MACE-MPA-0+D3(BJ) (machine-learned potential) gives neutral O at an interstitial site in monoclinic HfTi₂SnS₈ (P2/m) (24-site supercell, all Δμ = 0 relative to the elemental phases) a formation energy E_f of -1.66 eV.

PBEsol predicts that a neutral V-on-Mo antisite in a sheet of MoVS4 (36-atom cell, from the pure elements) has a formation energy E_f of 0.00 eV.

PBEsol gives a neutral Si interstitial in Hf2RuSi2 (P4/mbm) (30-atom cell, from the pure elements) a formation energy E_f of 1.00 eV.

PET-OMat-S (machine-learned potential) predicts that neutral As on the Sc site (next to 3 As and 3 Te) in rhombohedral Sc₈SiAs₃Te₄ (R3̄m) (32-site supercell, all Δμ = 0 relative to the elemental phases) has a formation energy E_f of 3.40 eV.

WC predicts that a neutral Al-on-Ga antisite in Pd4GaAl3 (R3) (32-atom cell, from the pure elements) (remark: doubtful: it includes the strain energy of another functional's geometry) has a formation energy E_f of -0.49 eV.

LDA predicts that a neutral Rb-site vacancy in tetragonal ordered Rb₀.₅Na₀.₅MgP (P4mm) (24-site supercell, all Δμ = 0 relative to the elemental phases) (remark: doubtful: it includes the strain energy of another functional's geometry) has a formation energy E_f of 2.51 eV.

PET-MAD-S 1.6 (machine-learned potential) gives a neutral Ru-site vacancy (site 1 of 2) in tetragonal Ti₄Ru₂NiAl₉ (P4mm) (32-site supercell, all Δμ = 0 relative to the elemental phases) a formation energy E_f of 1.54 eV.

PBEsol predicts that a neutral O-site vacancy in tetragonal ScTiO (P4/nmm) (24-site supercell, all Δμ = 0 relative to the elemental phases) has a formation energy E_f of 6.21 eV.

HSE06 gives neutral Zr on the In site in L21 ZrAu₂In (32-site supercell, all Δμ = 0 relative to the elemental phases) (remark: doubtful: it includes the strain energy of another functional's geometry) a formation energy E_f of 0.24 eV.

optB88-vdW predicts that a neutral Pt-on-Ge antisite (4-fold site) in Ca2Cu4PtGe3 (P-4m2) (30-atom cell, from the pure elements) (remark: doubtful: it includes the strain energy of another functional's geometry) has a formation energy E_f of -0.41 eV.

HSE06 gives neutral P on the As site in orthorhombic ordered Ga₀.₅Al₀.₅P₀.₇₅As₀.₂₅ (Cmm2) (32-site supercell, all Δμ = 0 relative to the elemental phases) (remark: doubtful: it includes the strain energy of another functional's geometry) a formation energy E_f of -0.21 eV.

r²SCAN predicts that neutral H at an interstitial site in trigonal Sc₃RuGa₂Al₃ (P31m) (27-site supercell, all Δμ = 0 relative to the elemental phases) (remark: doubtful: a label or description may not fit the structure that was computed) has a formation energy E_f of -0.31 eV.

PET-OMat-S (machine-learned potential) predicts that neutral H at an interstitial site in rhombohedral GeSi₁₁ (R3) (silicon-rich, 48 atoms/cell) has a formation energy E_f of 1.25 eV.

r2SCAN+D3(BJ) predicts that a neutral N self-interstitial in trigonal ScAl₅N₆ (P3m1) (48-site supercell, all Δμ = 0 relative to the elemental phases) has a formation energy E_f of 3.50 eV.

PBEsol predicts that a neutral Pd-site vacancy (next to 12 Pd) in rhombohedral Pd₄Ag (R3̄m) (palladium-rich, 35 atoms/cell) has a formation energy E_f of 1.44 eV.

rev-vdW-DF2 gives a neutral W vacancy (next to 4 Ti and 4 W) in TiTaW2 (P-3m1) (36-atom cell, from the pure elements) (remark: doubtful: it includes the strain energy of another functional's geometry) a formation energy E_f of 3.70 eV.

LDA predicts that a neutral Cu vacancy (next to 10 Cu and 2 Ni) in Ni2Cu7 (P-31m) (27-atom cell, Ni-rich) (remark: doubtful: it includes the strain energy of another functional's geometry) has a formation energy E_f of 1.51 eV.

r²SCAN predicts that a neutral Sn interstitial in AgAuSn (F-43m) (24-atom cell, from the pure elements) has a formation energy E_f of 1.35 eV.

HSE06 predicts that neutral B at an interstitial site in triclinic La₃Ag₃In (P1̄) (28-site supercell, all Δμ = 0 relative to the elemental phases) (remark: doubtful: it includes the strain energy of another functional's geometry) has a formation energy E_f of 0.59 eV.

HSE06 predicts that neutral Na on the Sr site in trigonal NaSr₂Ta₃O₉ (P3̄m1) (30-site supercell, all Δμ = 0 relative to the elemental phases) (remark: doubtful: it includes the strain energy of another functional's geometry) has a formation energy E_f of 0.89 eV.

HSE06 gives a neutral Ge-site vacancy in tetragonal SrMgGaGe₂ (I4̄m2) (25-site supercell, all Δμ = 0 relative to the elemental phases) (remark: doubtful: it includes the strain energy of another functional's geometry) a formation energy E_f of 0.18 eV.

r²SCAN predicts that neutral Mg on the Si site (9-fold site) in orthorhombic MgScPt₄Si₂ (Amm2) (24-site supercell, all Δμ = 0 relative to the elemental phases) has a formation energy E_f of 0.77 eV.

r2SCAN+D3(BJ)-ATM predicts that a neutral Ga vacancy (site 1 of 4) in InGa2AsSb2 (Pm) (24-atom cell, from the pure elements) has a formation energy E_f of 2.22 eV.

MACE-MPA-0 (machine-learned potential) gives a neutral Ta-site vacancy (site 3 of 3) in trigonal Ta₃TiV₂C₆ (P3m1) (48-site supercell, all Δμ = 0 relative to the elemental phases) a formation energy E_f of 4.20 eV.